First-principles data

[hybrid DFT (HSE06)] Zr3Cu3SiGe2 in P-62m: lowest Γ-point phonon frequency excluding acoustic modes (imaginary reported as negative) = 125.0 1/cm
[PET-OMat-S+D3(BJ) (machine-learned potential)] TeSbBr in P3m1, on the lattice of TeAsBr: lowest Γ-point phonon frequency excluding acoustic modes (imaginary reported as negative) = 83.25 1/cm
[DFT-PBEsol] orthorhombic Al2 As3 Ga1 in Imm2, external pressure of 4 GPa: lowest Γ-point phonon frequency excluding acoustic modes (imaginary reported as negative) = 74.83 1/cm, direction-averaged lattice contribution to the thermal conductivity at 300 K = 39.91 W/m·K, mean κ_lat of the monoisotopic crystal at T = 300 K = 40.32 W/m·K
[PET-OMat-S (machine-learned potential)] ScHfCu2 in I4/mmm: lowest Γ-point phonon frequency excluding acoustic modes (imaginary reported as negative) = 80.48 1/cm
[DFT-PBEsol] tetragonal Co1 Cu8 in I4/mmm: lowest Γ-point phonon frequency excluding acoustic modes (imaginary reported as negative) = 153.8 1/cm
[DFT (r2SCAN)] orthorhombic As3 In4 N1 in Amm2, -2.25% biaxial strain in (001), no Poisson relaxation: lowest Γ-point phonon frequency excluding acoustic modes (imaginary reported as negative) = 32.39 1/cm
[DFT-PBEsol] tetragonal Ni1 Ta2 in I4/mmm: lowest Γ-point phonon frequency excluding acoustic modes (imaginary reported as negative) = 101.5 1/cm
[MACE-MPA-0 (machine-learned potential)] AuAgCl6 in P312: lowest Γ-point phonon frequency excluding acoustic modes (imaginary reported as negative) = 57.63 1/cm